Simulation summary

ωB97M-V without VV10//ωB97X-D3(BJ) run on gaseous RuO(OH)2, name: dihydroxooxoruthenium (remark: not checked against measurements; a ground state's spin is unsure) finished: static isotropic electronic polarizability α_iso = 7.26 Å³
r²SCAN+rVV10 + harmonic transition-state theory on rescaled rev-vdW-DF2 geometries and vibrations run on inward diffusion of H at the Rh(100) surface, 1.7 H atoms/nm², from its most stable site on the surface to that up to 2.15 Å deep, no tunneling finished: log₁₀ rate constant (s⁻¹) at 200 °C = -0.6, log₁₀ rate constant (s⁻¹) at 300 °C = 1.7, log₁₀ rate constant (s⁻¹) at 400 °C = 3.4
r²SCAN+rVV10 run on Pb-doped tetragonal (P42/nmc) HfO2 with Pb on 6.25% of cation sites and compensating vacancies on 3.12% of O sites, stress-free, one quasi-random Hf30Pb2O62 cell (remark: not checked against measurements; the tetragonal cell is distorted, and is tetragonal only on average) finished: shortest pseudocubic lattice parameter = 5.099 Å, intermediate pseudocubic lattice parameter = 5.110 Å, long-axis lattice parameter of the pseudocubic cell = 5.159 Å
RPBE//rev-vdW-DF2 run on the reaction Ir(C2H4)2(Cp)* → Ir(cyclo[CCHCHCHCH])(C2H4)2* + H* on Al/Ir-terminated IrAl(110) finished: transition-state energy relative to the gas-phase reactant = 0.71 eV
a collision-limit estimate on ωB97M-V//PBE0-D3(BJ) run on gas-phase reaction ZrF3Cl → ZrF2Cl + F (remark: not checked against measurements) finished: log₁₀ of the upper-bound high-pressure-limit rate coefficient in s⁻¹ at 200 °C = -53.5, log₁₀ of the upper-bound high-pressure-limit rate coefficient in s⁻¹ at 300 °C = -41.2, log₁₀ of the upper-bound high-pressure-limit rate coefficient in s⁻¹ at 400 °C = -32.5
BEEF-vdW on rescaled rev-vdW-DF2 geometries run on one Al atom filling a single Co vacancy 3.8 Å beneath the Si-terminated (111) facet of CoSi2 (remark: the same calculation in rev-vdW-DF2 missed its lab check on pure metals; the thin clean slab is slightly more stable with its upper planes slid) finished: E_f(Al_Co) vs. solid Al and FM bulk Co = 2.33 eV
RPBE//r²SCAN+rVV10 run on pristine W(110), inhibitor layer of phenol (bound by phenol → C6H5O* + ½ H2), 1.48 nm² cell (remark: r2SCAN+rVV10 missed its lab check on layers' densities and losses; its electronic state is in doubt) finished: ΔE_rxn per added molecule, 2.7 → 3.4 nm⁻² = 0.26 eV
r²SCAN+rVV10 run on InGaZnO4 glass, reaction In-O + H2O → In-OH + H-O of one molecule with one In-O bond, at one 2.12 Å bond picked for a low transition state, with the attacked In bonded to 6 O, and the leaving O to 1 Zn and 2 In at angles of 116° and 138° to the bond, at the transition state (remark: a learned potential made the glass; other bonds change too; the attacked bond doesn't fully break) finished: net Bader charge of the indium atom under attack = 1.96 e, Bader charge on the leaving O atom = -1.28 e, Bader charge on the O atom of the molecule = -1.32 e, transferred-H Bader charge = 0.63 e